Calculated properties

## CsBaBr3 [Cmcm]
DFT-r2SCAN results
ΔHf: -2.31 eV per atom

## rhodium monogermanide [No. 194]
DFT-r2SCAN results
volumetric mass density: 9.23 g/cc
E_compound − E_competing phases: 77 meV per atom
cohesive energy of the solid: 5.14 eV per atom
electronic density of states at the Fermi level N(EF): 0.35 per eV per atom
expt.: RhGe (Pnma): density = 9.7 g/cm³ (calculated from X-ray cell)

## BaC2N2Ru [No. 11]
DFT-r2SCAN results
remark: the magnetic order is undecided
magnetic moment per atom: 0.09 μ_B/atom

## K6OS6Si2 [No. 14]
r²SCAN+rVV10 results
volume: 25.8 Å3/atom

## GaLaPt [No. 189]
DFT-r2SCAN results
magnetic moment per atom: 0.00 μ_B/atom

## Mg2ZnF6 [P42/mnm]
DFT-r2SCAN results
ΔHf: -3.42 eV per atom

## Cl3Cu [No. 148]
r²SCAN+rVV10 results
volume: 21.6 Å3/atom

## CuI6Nb [No. 10], anion: I
r²SCAN+rVV10 results
ΔE_hydrolysis (to HI): 0.22 eV per H₂O

## Cr2F12ScZr [No. 1]
r²SCAN+U results
G-modulus: 21.7 GPa
modulus of elasticity: 43 GPa

## KPbBiF6 [P-6]
DFT-PBE results
magnetic moment per atom: 0.00 μ_B/atom

## BPd2Sc [No. 180]
DFT-r2SCAN results
ΔHf: -0.68 eV per atom

## Cs2Co2O5 [Cmce]
r²SCAN+rVV10 results
volume: 19.4 Å3/atom

## Cs3Au3As2 [R-3m]
evGW0 results
computed E_gap: 2.24 eV

## B2PtTa4 [No. 65]
DFT-PBE results
volumetric mass density: 15.88 g/cc
E_compound − E_competing phases: 141 meV per atom
cohesive energy of the solid: 7.77 eV per atom
electronic density of states at the Fermi level N(EF): 0.79 per eV per atom

## Lu6Sb2V [No. 174]
DFT-r2SCAN results
volume: 26.0 Å3/atom

## KV3O5 [P1]
r²SCAN+U results
volume: 12.0 Å3/atom

## Be2CaRu2 [No. 139]
DFT-r2SCAN results
ΔHf: 0.04 eV per atom

## Ba4CCaCu2O9 [No. 38]
DFT-r2SCAN results
ΔHf: -2.31 eV per atom

## CoO3Pt [No. 65]
r²SCAN+U results
maximum local magnetic moment: 2.66 μB
magnetization: 0.64 T

## EuIrSn2 [No. 63]
DFT (LDA) results
volumetric mass density: 11.15 g/cc
electronic density of states at the Fermi level N(EF): 0.72 per eV per atom

## Li2Ge2O5 [Ccc2]
DFT-r2SCAN results
volumetric mass density: 3.52 g/cc
E_compound − E_competing phases: 26 meV per atom
cohesive energy of the solid: 4.79 eV per atom

## FeNaO3 [No. 148]
DFT-PBE results
maximum local magnetic moment: 2.05 μB
magnetization: 0.00 T
FM stabilisation energy against the most favourable competing order: -150 meV per magnetic atom

## Eu2MgO6Si [No. 225]
DFT-PBE results
maximum local magnetic moment: 6.25 μB
magnetization: 1.30 T
modulus of the electron spin polarization P(EF): 100 %
FM stabilisation energy against the most favourable competing order: 18 meV per magnetic atom

## Cl3OU [No. 136]
r²SCAN+rVV10 results
G-modulus: 16 GPa
modulus of elasticity: 40 GPa